Simulation summary

Q: What does PBEsol (partly with r2SCAN force constants) + T-matrix and Boltzmann transport give for Ga-site Mg in gallium monoarsenide (charge -1, no free-carrier scattering, 1e20 defects/cm³) (remark: the same calculation in r2SCAN missed its lab check on dopants that give free carriers; the defect's scattering is probably a little low)?
A: The phonon thermal conductivity at 200 K is 37.7 W/m-K, the phonon thermal conductivity at 400 K is 19.8 W/m-K and the phonon thermal conductivity at 600 K is 13.2 W/m-K.

Q: What does r2SCAN + T-matrix and Boltzmann transport give for Co on C's site in C (Fd-3m) (charge +1, no free-carrier scattering, 1e20 defects/cm³) (remark: this method missed its lab check on dopants that give free carriers)?
A: The phonon thermal conductivity at 200 K is 1040 W/m-K, the phonon thermal conductivity at 400 K is 543 W/m-K and the phonon thermal conductivity at 600 K is 458 W/m-K.

Task: estimate the PBEsol (partly with r2SCAN force constants) + T-matrix and Boltzmann transport result for the Fe interstitial in IGZO (R3m) (ordered model, charge +3, 5 unpaired electrons, no free-carrier scattering, 1e20 defects/cm³, averaged over directions) (remark: the same calculation in r2SCAN missed its lab check on dopants that give free carriers; the defect's scattering is probably a little low; leaves out scattering by the defect's spin or reorientation; the real, disordered material conducts heat much less well).
Answer: phonon thermal conductivity at 200 K 22.5 W/m-K, phonon thermal conductivity at 400 K 11.3 W/m-K and phonon thermal conductivity at 600 K 7.76 W/m-K

Q: What does HSE06 (partly with r2SCAN force constants) + T-matrix and Boltzmann transport give for Al-site Au in aluminium nitride (charge -2, no free-carrier scattering, 1e20 defects/cm³, averaged over directions) (remark: the same calculation in r2SCAN missed its lab check on dopants that give free carriers; the defect's scattering is probably a little low; may not be converged in the phonon mesh; from a small supercell, whose images affect the defect strongly)?
A: The phonon thermal conductivity at 200 K is 141 W/m-K, the phonon thermal conductivity at 400 K is 97.9 W/m-K and the phonon thermal conductivity at 600 K is 73.4 W/m-K.